Calculated properties

Within r2SCAN+U and HSE06, SrMn(BO3)2 [#148] is found to have a largest ωLO among the polar modes of 1379 1/cm.
Holes in SrBiBS4 [#12] was studied in r2SCAN+SOC, where its Seebeck coefficient α for a doping density of 1e+18/cm³ at 600 K equals 595 μV K⁻¹, its Seebeck coefficient α for a doping density of 1e+19/cm³ at 600 K equals 398 μV K⁻¹, its Seebeck coefficient α for a doping density of 1e+20/cm³ at 600 K equals 210 μV K⁻¹ and its Seebeck coefficient α for a doping density of 1e+21/cm³ at 600 K equals 69 μV K⁻¹.
The Ru 3d core level of MoRu7 [#187] (reference: ruthenium, in space group 194) was studied in DFT (r2SCAN), where its Fermi-level-referenced binding energy (BE) equals 279.81 eV, its XPS chemical shift equals -0.19 eV, its initial-state component of the XPS chemical shift equals -0.23 eV and its BE shift due to core-hole screening equals 0.04 eV.
Within DFT (r2SCAN), BaIrAl2 [#63] is found to have a ħω_p,a of 4.2 eV, a plasma frequency along the b axis of 1.9 eV and a c-axis plasma frequency of 4.3 eV.
Within r2SCAN+rVV10, tetragonal CsAuBr3 perovskite [I4/mmm] is found to have a vibrational Helmholtz energy A_vib at 50 K of 14 meV atom⁻¹, a vibrational Helmholtz energy A_vib at 100 K of 3 meV atom⁻¹, a vibrational Helmholtz energy A_vib at 200 K of -34 meV atom⁻¹, a vibrational Helmholtz energy A_vib at 298 K of -82 meV atom⁻¹, a vibrational Helmholtz energy A_vib at 600 K of -275 meV atom⁻¹ and a vibrational Helmholtz energy A_vib at 1000 K of -591 meV atom⁻¹.
Within r2SCAN and r2SCAN+rVV10, Al2SnSe4 [Cccm] (remark: has imaginary modes) is found to have an electronic part of the relative permittivity (εel) of 8.30, an optical refractive index of 2.88, a birefringence Δn of 0.248, a reflectance R (hν < Eg) of 0.235, an αel of 30.1 Å³ per formula unit and a largest ωLO among the polar modes of 410 1/cm.
Electrons in Ca3As2P [#189] was studied in r2SCAN+SOC (remark: The undoped crystal's own electrons and holes change the coefficient by 10 μV/K or more up to 10¹⁹ per cm³ at 300 K, up to 10¹⁹ at 600 K and up to 10²⁰ at 900 K, and the second set's often at heavier doping and lower temperature too. Those values hang on the gap, and on giving electrons and holes the same relaxation time. r2SCAN usually makes a gap too narrow. HSE06 gives these bands a gap of 0.37 eV), where its Seebeck coefficient α for a doping density of 1e+18/cm³ at 600 K equals -174 μV K⁻¹, its Seebeck coefficient α for a doping density of 1e+19/cm³ at 600 K equals -209 μV K⁻¹, its Seebeck coefficient α for a doping density of 1e+20/cm³ at 600 K equals -188 μV K⁻¹ and its Seebeck coefficient α for a doping density of 1e+21/cm³ at 600 K equals -54 μV K⁻¹.
Cs4CdSb2Cl12 [R-3m] was studied in r2SCAN+rVV10 and r2SCAN, where its strongest infrared line wavenumber equals 212 1/cm, its infrared intensity IIR of the strongest IR-active phonon equals 1690 km/mol, its combined IR intensity of all vibrational modes equals 3742 km/mol and its largest ωLO among the polar modes equals 302 1/cm.
Electrons in CaMgZnF6 [#163] was studied in r2SCAN+SOC, where its Seebeck coefficient α for a doping density of 1e+18/cm³ at 300 K equals -419 μV K⁻¹, its Seebeck coefficient α for a doping density of 1e+19/cm³ at 300 K equals -226 μV K⁻¹ and its Seebeck coefficient α for a doping density of 1e+20/cm³ at 300 K equals -74 μV K⁻¹.
Within r2SCAN+U+rVV10 and HSE06, NH4Co(HCO2)Cl2 [#15] is found to have a strongest infrared line wavenumber of 3122 1/cm, an infrared intensity IIR of the strongest IR-active phonon of 1863 km/mol, a combined IR intensity of all vibrational modes of 7647 km/mol and a largest ωLO among the polar modes of 3421 1/cm.
CaAg2F8 [#97] was studied in DFT (r2SCAN), where its silver phonon band centre equals 200 1/cm, its calcium phonon band centre equals 212 1/cm and its fluorine phonon band centre equals 293 1/cm.
Ba7Br2Cl12 [#174] (temp. 300 K) was studied in r2SCAN+rVV10, where its cubic anharmonicity of the forces at classical thermal amplitudes as a percentage of the harmonic term equals 21, its percentage contribution of four-phonon processes to the scattering of heat-carrying phonons equals 22 and its coherence contribution to lattice thermal conductivity in percent equals 49.